Calculated properties

| Formula | Space group | System | Theory | Remark | Result | lab value |
|---|---|---|---|---|---|---|
| YNi₃Ag₂ | P6/mmm | - | SevenNet-l3i5 (machine-learned potential) | without LO-TO splitting | highest zone-center phonon frequency 253 cm-1 | - |
| K₃In₂Br₅ | I4/mmm | - | DFT (PBEsol) | without LO-TO splitting | highest zone-center phonon frequency 135 cm-1 | - |
| B-vanadium pentoxide | - | +4.5% biaxial strain in the (010) plane, other dimensions held | DFT (PBEsol) | - | lowest optical phonon at the zone centre (negative if imaginary) -41.91 cm⁻¹; mean electronic relative permittivity 8.353; long-wavelength refractive index (mean over directions) 2.890 | unstrained V2O5 (Pmmn): electronic permittivity 4, refractive index 2.42 |
| Ti₂Pb | P6₃/mmc | - | HSE06 hybrid DFT | - | shear modulus (Hill average) 60.50 GPa; Young's modulus (Hill average) 155.2 GPa; elastic constant C11 210.6 GPa; elastic constant C12 103.0 GPa; elastic constant C13 47.22 GPa; elastic constant C33 256.2 GPa | - |
| A15 Nb₃Au | - | +1.5% biaxial strain in the (111) plane | r²SCAN+SOC | - | density of states within about 0.2 eV of the Fermi level 1.383 states/eV per atom; energy relative to the unstrained cell 4.876 meV/atom; mean in-plane stress, positive in tension 3.041 GPa | - |
| TaRh₂ | Cmcm | -1.2% biaxial strain in the (010) plane | DFT (PBEsol) | - | volume 14.6 Å³/atom | - |
| Y2IrIn | P4/mmm | - | r2SCAN meta-GGA | - | lattice constant a 3.469 Å; lattice constant c 7.789 Å; density 8.591 g/cm³; mean distance to the nearest neighbour 3.050 Å | - |
| spinel magnesium orthogermanate | - | +3.6% uniaxial strain along [001] | r²SCAN-L | - | energy relative to the unstrained cell 7.267 meV/atom; uniaxial stress, positive in tension 7.539 GPa | - |
| zinc hexafluorotitanate | Fm3̄m | - | MS2 | - | calculated smallest direct gap 4.687 eV | - |
| Hf4Cr | I4/m | at 6 GPa | HSE06 hybrid DFT | - | volume 19.5 Å³/atom | - |
| Mg2ZrS3O | Cm | - | M05 | - | calculated band gap 4.03 eV | - |
| ZrSe₅ | Cmcm | -2.4% uniaxial strain along [001], other dimensions held | optPBE-vdW | doubtful | lowest optical phonon at the zone centre (negative if imaginary) -38.72 cm⁻¹ | - |